Computed values

[r²SCAN shifted to the HSE06 gap] CaGe2NbO7 (space group C2): real part of the refractive index at 589 nm with the electric field 18° off the a axis = 2.03, refractive index along the b axis at 589 nm = 2.17, refractive index at 589 nm at 28° to the c axis = 2.33
[r²SCAN shifted to the HSE06 gap] CsP3O8 (space group P-3, trigonal): ordinary-ray index of refraction at a wavelength of 589 nm = 1.61, refractive index nc at 589 nm = 1.63
[r²SCAN+rVV10 shifted to the HSE06 gap] Cu2ICl3 (space group Pm): real part of the refractive index at 589 nm with the electric field 33° off the a axis = 3.55, refractive index at 589 nm normal to the ab plane = 2.05, n(589 nm) at 33° from the b axis = 5.72
[r²SCAN+rVV10 shifted to the HSE06 gap] LaHCl2 (space group P63/mmc, hexagonal): ordinary-ray index of refraction at a wavelength of 589 nm = 2.01, refractive index nc at 589 nm = 1.86
[r²SCAN+U shifted to the HSE06 gap] SrLaFeO4 (strontium lanthanum iron oxide) (space group I4mm, tetragonal): ordinary-ray index of refraction at a wavelength of 589 nm = 2.17, refractive index nc at 589 nm = 2.16
[r²SCAN+U+rVV10 shifted to the HSE06 gap] CoPdBr4 (cobalt palladium bromide) (space group C2/c, monoclinic): refractive index at 589 nm at 18° to the c axis = 2.08, refractive index along the b axis at 589 nm = 2.44, real part of the refractive index at 589 nm with the electric field 12° off the a axis = 2.56
[r²SCAN+rVV10 shifted to the HSE06 gap] C10H15CuN3O4 (space group P-1, triclinic): n(589 nm) at 33° from the b axis = 1.56, refractive index at 589 nm at 17° to the c axis = 1.72, real part of the refractive index at 589 nm with the electric field 35° off the a axis = 1.76
[r²SCAN+rVV10 shifted to the HSE06 gap] Al2Te3 (aluminum telluride) (space group Cc, monoclinic): real part of the refractive index at 589 nm with the electric field 9° off the a axis = 2.95, refractive index along the b axis at 589 nm = 3.02, 589 nm index of refraction with vibration direction nearly normal to (001) = 3.04
[r²SCAN+U shifted to the HSE06 gap] Na2CuMnO4 (sodium copper manganese oxide) (space group P2/m, monoclinic): real part of the refractive index at 589 nm with the electric field 8° off the a axis = 2.19, 589 nm index of refraction with vibration direction nearly normal to (001) = 2.47, refractive index along the b axis at 589 nm = 2.93
[r²SCAN+rVV10 shifted to the HSE06 gap] C28H26Cl6N4Pt (space group P-1, triclinic): real part of the refractive index at 589 nm with the electric field 41° off the a axis = 1.72, RI (λ = 589 nm, close to the ac-plane normal) = 2.07, refractive index at 589 nm at 16° to the c axis = 2.22
[r²SCAN shifted to the HSE06 gap] Na2MgZrSe4 (sodium magnesium zirconium selenide) (space group P2/m, monoclinic): refractive index at 589 nm at 33° to the c axis = 2.63, refractive index along the b axis at 589 nm = 2.69, real part of the refractive index at 589 nm with the electric field 14° off the a axis = 3.04
[r²SCAN shifted to the HSE06 gap] Sb2O2Se (space group I4/mmm, tetragonal): ordinary-ray index of refraction at a wavelength of 589 nm = 4.62, refractive index nc at 589 nm = 3.76
[r²SCAN+rVV10 shifted to the HSE06 gap] GaAl2Te3 (gallium aluminum telluride) (space group C2/m, monoclinic): real part of the refractive index at 589 nm with the electric field 32° off the a axis = 3.03, refractive index along the b axis at 589 nm = 3.17, refractive index at 589 nm at 50° to the c axis = 3.30
[r²SCAN+U shifted to the HSE06 gap] LiPbVCl6 (lithium lead vanadium chloride) (space group P312, trigonal): ordinary-ray index of refraction at a wavelength of 589 nm = 1.98, refractive index nc at 589 nm = 2.00
[r²SCAN+U shifted to the HSE06 gap] Fe2V3P6O24Te (space group P1): real part of the refractive index at 589 nm with the electric field 55° off the a axis = 1.58, refractive index at 589 nm at 62° to the c axis = 1.72, n(589 nm) at 26° from the b axis = 1.91
[r²SCAN shifted to the HSE06 gap] BaGa2O3S (space group Imm2, orthorhombic): a-axis refractive index at 589 nm = 1.94, refractive index along the b axis at 589 nm = 1.99, refractive index nc at 589 nm = 1.96
[r²SCAN shifted to the HSE06 gap] Ca2LuRuO6 (calcium lutetium ruthenium oxide) (space group C2/m, monoclinic): refractive index at 589 nm at 24° to the c axis = 2.39, n(589 nm) at 31° from the b axis = 2.44, real part of the refractive index at 589 nm with the electric field 59° off the a axis = 2.45
[r²SCAN+rVV10 shifted to the HSE06 gap] ordered Cs1.5K0.5PoO3 (space group P-3m1, trigonal): ordinary-ray index of refraction at a wavelength of 589 nm = 1.88, refractive index nc at 589 nm = 1.79
[r²SCAN shifted to the HSE06 gap] Li2TbSbSe4 (space group P2/m): real part of the refractive index at 589 nm with the electric field 7° off the a axis = 3.33, refractive index along the b axis at 589 nm = 3.67, 589 nm index of refraction with vibration direction nearly normal to (001) = 3.76
[r²SCAN+rVV10 shifted to the HSE06 gap] Rb2TbErTe4 (space group P2/m): refractive index at 589 nm normal to the ab plane = 2.58, a-axis refractive index at 589 nm = 2.86, refractive index along the b axis at 589 nm = 2.86
[r²SCAN+rVV10 shifted to the HSE06 gap] C14H12ClCuN2O4 (space group C2/c, monoclinic): real part of the refractive index at 589 nm with the electric field 23° off the a axis = 1.60, refractive index along the b axis at 589 nm = 1.95, refractive index at 589 nm at 38° to the c axis = 2.14
[r²SCAN shifted to the HSE06 gap] Fr3Hg2F9 (francium mercury fluoride) (space group P-3m1, trigonal): ordinary-ray index of refraction at a wavelength of 589 nm = 0.53, refractive index nc at 589 nm = 0.74
[r²SCAN shifted to the HSE06 gap] LaB2O4F (space group Pbca): a-axis refractive index at 589 nm = 1.62, refractive index along the b axis at 589 nm = 1.69, refractive index nc at 589 nm = 1.70
[r²SCAN+U shifted to the HSE06 gap] tetragonal RbCrF3 perovskite (space group I4/mcm, tetragonal): ordinary-ray index of refraction at a wavelength of 589 nm = 1.60, refractive index nc at 589 nm = 1.51
[r²SCAN shifted to the HSE06 gap] CsIO3 (space group R3m, rhombohedral): ordinary-ray index of refraction at a wavelength of 589 nm = 1.95, refractive index nc at 589 nm = 1.77
[r²SCAN shifted to the HSE06 gap] Ag2HgOCl2 (space group Cmc21, orthorhombic): a-axis refractive index at 589 nm = 2.06, refractive index along the b axis at 589 nm = 2.23, refractive index nc at 589 nm = 2.17
[r²SCAN+rVV10 shifted to the HSE06 gap] Fr2LiBr3 (francium lithium bromide) (space group Cmcm, orthorhombic): a-axis refractive index at 589 nm = 1.76, refractive index along the b axis at 589 nm = 1.76, refractive index nc at 589 nm = 1.75
[r²SCAN+rVV10 shifted to the HSE06 gap] C4H5CdClN2O3 (space group P21/c, monoclinic): refractive index at 589 nm normal to the bc plane = 1.59, refractive index along the b axis at 589 nm = 1.83, refractive index nc at 589 nm = 1.84
[r²SCAN+rVV10 shifted to the HSE06 gap] KDy2Cl7 (space group P21/c): 589 nm index of refraction with vibration direction nearly normal to (001) = 1.78, refractive index along the b axis at 589 nm = 1.81, real part of the refractive index at 589 nm with the electric field 5° off the a axis = 1.81
[r²SCAN+U shifted to the HSE06 gap] MnCrO3 (manganese chromium oxide) (space group P-1, triclinic): n(589 nm) at 52° from the b axis = 2.23, real part of the refractive index at 589 nm with the electric field 18° off the a axis = 2.60, refractive index at 589 nm at 5° to the c axis = 2.62
[r²SCAN+rVV10 shifted to the HSE06 gap] C4H4O4N2 (space group P21/c): real part of the refractive index at 589 nm with the electric field 30° off the a axis = 1.55, refractive index along the b axis at 589 nm = 1.99, refractive index at 589 nm at 41° to the c axis = 2.87
[r²SCAN+rVV10 shifted to the HSE06 gap] Rb2K2HgAs2 (space group R-3m): ordinary-ray index of refraction at a wavelength of 589 nm = 2.51, refractive index nc at 589 nm = 3.70